Computed values

| formula | space group | system | functional | remark | result |
|---|---|---|---|---|---|
| RhCo2Ni2Al5 | P4/mmm | - | MACE-MPA-0 (machine-learned potential) | - | shear modulus (Hill average) 93.82 GPa; Young's modulus (Hill average) 240.5 GPa; elastic constant C11 274.9 GPa; elastic constant C12 139.7 GPa; elastic constant C13 141.1 GPa; elastic constant C33 258.6 GPa |
| Y2CI2 | P-3m1 | - | vdW-DF-cx | - | shear modulus (Hill average) 25.22 GPa; Young's modulus (Hill average) 62.58 GPa; elastic constant C11 122.8 GPa; elastic constant C12 32.30 GPa; elastic constant C13 10.72 GPa |
| RuCo2NiAl2 | P3m1 | - | DFT (LDA) | doubtful | shear modulus (Hill average) 98.95 GPa; Young's modulus (Hill average) 259.2 GPa; elastic constant C11 412.0 GPa; elastic constant C12 159.2 GPa; elastic constant C13 113.0 GPa; elastic constant C33 449.8 GPa |
| Ru2Co2Ag | I4mm | at the lattice parameters of Ru2Co2Cu | PET-OMat-S (machine-learned potential) | - | shear modulus (Hill average) 125.8 GPa; Young's modulus (Hill average) 332.2 GPa; elastic constant C11 490.1 GPa; elastic constant C12 164.3 GPa; elastic constant C13 263.9 GPa; elastic constant C33 405.3 GPa |
| InBAsSb | P4/mmm | - | PET-MAD-S 1.6 (machine-learned potential) | - | shear modulus (Hill average) 29.28 GPa; Young's modulus (Hill average) 77.71 GPa; elastic constant C11 147.6 GPa; elastic constant C12 74.17 GPa; elastic constant C13 28.37 GPa; elastic constant C33 128.6 GPa |
| ordered Cd0.2Mg0.8Se0.3S0.1Te0.6 | Pm | - | PET-OMAD-S (machine-learned potential) | - | shear modulus (Hill average) 12.52 GPa; Young's modulus (Hill average) 33.97 GPa; Poisson's ratio (Hill average) 0.357; longitudinal speed of sound in a polycrystal 3.745 km/s; transverse speed of sound in a polycrystal 1.768 km/s; elastic Debye temperature 190.3 K |
| La5Ag4Sn | P4/mmm | - | PET-OMAD-S (machine-learned potential) | doubtful: it relaxed to a cell whose proportions differ from the given one's by over 8% | shear modulus (Hill average) 10.38 GPa; Young's modulus (Hill average) 29.26 GPa; elastic constant C11 54.43 GPa; elastic constant C12 49.86 GPa; elastic constant C13 51.57 GPa; elastic constant C33 80.92 GPa |
| MoPt4 | I4/m | - | MEAM (force field) | - | shear modulus (Hill average) 66.59 GPa; Young's modulus (Hill average) 184.6 GPa; elastic constant C11 362.6 GPa; elastic constant C12 233.8 GPa; elastic constant C13 230.4 GPa; elastic constant C33 327.1 GPa |
| BeCu2GeSe4 | I-42m | - | PET-OMAD-S (machine-learned potential) | - | shear modulus (Hill average) 33.59 GPa; Young's modulus (Hill average) 86.96 GPa; elastic constant C11 96.82 GPa; elastic constant C12 54.94 GPa; elastic constant C13 56.73 GPa; elastic constant C33 104.0 GPa |
| CaCu2Al | R-3m | at the lattice parameters of BaCu2Al | SevenNet-l3i5 (machine-learned potential) | - | shear modulus (Hill average) 14.48 GPa; Young's modulus (Hill average) 36.59 GPa; elastic constant C11 90.30 GPa; elastic constant C12 31.63 GPa; elastic constant C13 2.56 GPa; elastic constant C33 28.04 GPa |
| B4PAsSb2 | Pmm2 | - | PET-MAD-S 1.6 (machine-learned potential) | - | shear modulus (Hill average) 105.9 GPa; Young's modulus (Hill average) 248.7 GPa; Poisson's ratio (Hill average) 0.174; Vickers hardness (empirical estimate) 15.99 GPa; longitudinal speed of sound in a polycrystal 7.076 km/s; transverse speed of sound in a polycrystal 4.445 km/s |
| ordered Mg0.75Zn0.25O | Cmmm | at the lattice parameters of Mg3MnO4 | PET-OMat-S (machine-learned potential) | - | shear modulus (Hill average) 84.95 GPa; Young's modulus (Hill average) 209.4 GPa; Poisson's ratio (Hill average) 0.233; longitudinal speed of sound in a polycrystal 7.667 km/s; transverse speed of sound in a polycrystal 4.526 km/s; elastic Debye temperature 690.1 K |
| Cd2Be3S3Se2 | Imm2 | - | PET-OMAD-S (machine-learned potential) | - | shear modulus (Hill average) 33.02 GPa; Young's modulus (Hill average) 85.97 GPa; Poisson's ratio (Hill average) 0.302; longitudinal speed of sound in a polycrystal 5.131 km/s; transverse speed of sound in a polycrystal 2.733 km/s; elastic Debye temperature 340.6 K |
| H8Mn3P2O12 | P21/c | - | CHGNet 0.3.0 (machine-learned potential) | not the ground state | shear modulus (Hill average) 18.48 GPa; Young's modulus (Hill average) 49.07 GPa; Poisson's ratio (Hill average) 0.328; longitudinal speed of sound in a polycrystal 4.948 km/s; transverse speed of sound in a polycrystal 2.506 km/s; elastic Debye temperature 393.1 K |
| TeSe2 | C2 | - | rVV10 | - | shear modulus (Hill average) 15.96 GPa; Young's modulus (Hill average) 40.17 GPa; Poisson's ratio (Hill average) 0.259 |
| La3Al15Zr5O37 | Cc | - | DFT-PBEsol | doubtful: the cell isn't fully relaxed | shear modulus (Hill average) 66.92 GPa; Young's modulus (Hill average) 171.8 GPa; Poisson's ratio (Hill average) 0.283; longitudinal speed of sound in a polycrystal 6.874 km/s; transverse speed of sound in a polycrystal 3.779 km/s |
| Au12InSn2 | I4/m | - | PET-OMAD-S (machine-learned potential) | - | shear modulus (Hill average) 15.83 GPa; Young's modulus (Hill average) 45.65 GPa; elastic constant C11 148.8 GPa; elastic constant C12 119.5 GPa; elastic constant C13 123.2 GPa; elastic constant C33 146.4 GPa |
| NaCuS | Cmcm | - | MACE-MPA-0 (machine-learned potential) | - | shear modulus (Hill average) 18.11 GPa; Young's modulus (Hill average) 47.12 GPa; highest zone-centre vibration of the computed cell 310.3 cm⁻¹; Poisson's ratio (Hill average) 0.301; longitudinal speed of sound in a polycrystal 4.258 km/s; transverse speed of sound in a polycrystal 2.273 km/s |
| Mg2Fe3Ge | R-3m | - | PET-OMat-S (machine-learned potential) | - | shear modulus (Hill average) 57.73 GPa; Young's modulus (Hill average) 144.5 GPa; elastic constant C11 175.1 GPa; elastic constant C12 54.38 GPa; elastic constant C13 57.36 GPa; elastic constant C33 185.2 GPa |
| WTa5Ti2 | P-4m2 | - | MACE-MPA-0 (machine-learned potential) | - | shear modulus (Hill average) 52.59 GPa; Young's modulus (Hill average) 142.3 GPa; elastic constant C11 272.2 GPa; elastic constant C12 104.2 GPa; elastic constant C13 109.7 GPa; elastic constant C33 259.8 GPa |
| LuZrSi2 | Amm2 | at the lattice parameters of YLuSi2 | PET-OMat-S (machine-learned potential) | - | shear modulus (Hill average) 55.69 GPa; Young's modulus (Hill average) 133.9 GPa; Poisson's ratio (Hill average) 0.202; longitudinal speed of sound in a polycrystal 4.838 km/s; transverse speed of sound in a polycrystal 2.955 km/s; elastic Debye temperature 352.2 K |
| Ru11Si5 | Pm-3m | - | MACE-MPA-0 (machine-learned potential) | doubtful: the cell is unstable against strain in DFT | shear modulus (Hill average) 33.54 GPa; Young's modulus (Hill average) 96.70 GPa; elastic constant C11 282.2 GPa; elastic constant C12 272.6 GPa; elastic constant C44 90.11 GPa; Poisson's ratio (Hill average) 0.442 |
| ordered LiSn1.5Si0.5Te3 | C2/m | - | PET-OMAD-S (machine-learned potential) | - | shear modulus (Hill average) 19.07 GPa; Young's modulus (Hill average) 49.45 GPa; Poisson's ratio (Hill average) 0.296; longitudinal speed of sound in a polycrystal 3.288 km/s; transverse speed of sound in a polycrystal 1.769 km/s; elastic Debye temperature 197.4 K |
| C18H4Br4N4S4 | P-1 | - | PET-OMat-S+D3(BJ) (machine-learned potential) | - | shear modulus (Hill average) 9.28 GPa; Young's modulus (Hill average) 23.07 GPa; Poisson's ratio (Hill average) 0.243 |